DFT results

Crystal & Case & Theory & Remark & Infrared band strength per cell for out-of-plane polarisation [km/mol] \\
\hline
α-cristobalite SiO$_2$(101) slab bearing 4.9 single silanols (≡Si-OH) per square nanometer of surface & band of the Hf-O stretch of OH bonded to Hf (the higher in wavenumber of 2 such; one mode per cell) at the reacting site after the step O-HfCl2(OH)* + H2O → O-HfCl(OH)2* + HCl (earlier: HfCl4 binds at O-H and loses Cl as HCl, then H2O replaces the grafted group's Cl with OH, releasing HCl), 1.6 nm² cell & rev-vdW-DF2 & not checked against measurements; the product may have lower forms; less sure, as it couples to atoms that were held & 25 \\